r2SCAN+rVV10 run on zircon-type scandium orthoarsenate, Si_As center, 16.7% Si substitution finished: net spin moment of the cell = 1 μB, largest spin moment on one atom = 0.191 μB
AM05 run on orthorhombic InAlPSb in No. 25, neutral V_In center (site 1 of 3), 24 atoms per supercell (remark: doubtful) finished: net spin moment of the cell = 0.098 μB, largest spin moment on one atom = 0.012 μB
DFT (r2SCAN) run on Mg2CdHgSe4 in P3m1, Li substituting for Cd, 1 in 4 (remark: doubtful: the moment doesn't fit the electron count, so bands are partly filled on this k-mesh) finished: net spin moment of the cell = 0.555 μB, largest spin moment on one atom = 0.064 μB
r2SCAN+D3(BJ) run on trigonal WMoSe2Te2 in No. 156, I_Te center (site 2 of 4), 1 out of 12 (remark: doubtful) finished: net spin moment of the cell = 0.250 μB, largest spin moment on one atom = 0.042 μB
GAM run on CaAl2O4 in P21/m, Re substituting for Al (site 1 of 2), 1 in 8 finished: net spin moment of the cell = 2 μB, largest spin moment on one atom = 1.577 μB
WC run on orthorhombic Li2SiO3 (dilithium metasilicate) in No. 36, Al_Si center, 1 out of 6 finished: net spin moment of the cell = 1 μB, largest spin moment on one atom = 0.223 μB
r2SCAN+D3(BJ) run on trigonal Ge3N4 (trigermanium tetranitride) in No. 159, B_Ge center (site 2 of 2), 1 out of 12 finished: net spin moment of the cell = 1 μB, largest spin moment on one atom = 0.278 μB
DFT (LDA) run on monoclinic Cs3RbCu2P2 in No. 6, Si_P center (10-fold site), 1 out of 8 finished: net spin moment of the cell = 0.974 μB, largest spin moment on one atom = 0.507 μB
DFT (r2SCAN) run on rhombohedral SrNi2TeO6 in No. 146, neutral Cu_i center, 40 atoms per supercell finished: net spin moment of the cell = 1 μB, largest spin moment on one atom = 1.616 μB
LAK run on zinc-blende ZnO, As_O center, 1 out of 16 finished: net spin moment of the cell = 1 μB, largest spin moment on one atom = 0.272 μB
r2SCAN+D3(BJ)-ATM run on delafossite copper aluminum dioxide in No. 166, Ta_Cu center, 6.25% Ta substitution finished: net spin moment of the cell = 2 μB, largest spin moment on one atom = 0.583 μB
r2SCAN+rVV10 run on CoC6N6H3 in P-31m, neutral N interstitial, 32-atom cell finished: net spin moment of the cell = 3 μB, largest spin moment on one atom = 2.703 μB